Calculations on Ba2InTaS6 in P2_1/c with r2SCAN+rVV10 shifted to the HSE06 gap yield a theoretical onset above band gap of 0.24 eV, an onset of direct absorption at 10 per μm of 2.32 eV, a direct absorption at 589 nm of 4.0 per μm and an efficiency of an ideal solar cell 0.5 μm thick by direct absorption of 21.2 %.
Calculations on SrFe3Cr9O19 in P63/mmc with r2SCAN+U shifted to the HSE06 gap yield a refractive index at long wavelengths of 2.32, an electronic permittivity of 5.37, a refractive index at 589 nm of 2.63, a birefringence at long wavelengths of 0.058, a birefringence at 589 nm of 0.042 and an onset of direct absorption at 1 per μm of 2.12 eV.
With r2SCAN, we obtain for Ni8Zn in I4/mmm a field gradient Vzz (Zn) of 0.02 ×10²¹ V/m².
With r2SCAN with spin–orbit coupling, we obtain for CrSbTe in P2_13 a spin magnetisation of 0.47 T.
With r2SCAN shifted to the HSE06 gap, we obtain for NaAmP2S6 in P-1 a refractive index at long wavelengths of 2.27, an electronic permittivity of 5.14, a refractive index at 589 nm of 2.34, a birefringence at long wavelengths of 0.206, a birefringence at 589 nm of 0.357 and an onset of direct absorption at 1 per μm of 1.77 eV.
Calculations on Nb2Fe3Ir in P6_3/mmc with r2SCAN yield a theoretical band gap of 0.0 eV.
With r2SCAN, we obtain for Ni2IrSi in P4/mmm a states at the Fermi level per eV per atom of its element (Ni 3d) of 0.47, a states at the Fermi level per eV per atom of its element (Ir 5d) of 0.49 and a states at the Fermi level per eV per atom of its element (Si 3p) of 0.070.
With r2SCAN with spin–orbit coupling, we obtain for ZrTaFe2 in P4/mmm a magnetic anisotropy constant of 1.36 MJ/m³ and a magnetic anisotropy energy of 0.26 meV per magnetic atom.
Calculations on Na2BeBr4 in Pnma with r2SCAN+rVV10 yield a mean Bader basin volume (Na) of 9.6 Å³, a mean Bader basin volume (Be) of 2.1 Å³ and a mean Bader basin volume (Br) of 41.5 Å³.
With r2SCAN, we obtain for Sm-type Li an energy of formation of 0.0 eV/atom.
Calculations on Nd3Si2O8Cl in C2/c with r2SCAN yield an electrons per atom (filled shells, Cl 3p) of 5.4 and a band centre from the valence band top (filled shells, Cl 3p) of -1.51 eV.
Calculations on Zr3Al in Pm-3m with r2SCAN yield a bulk modulus of 102 GPa.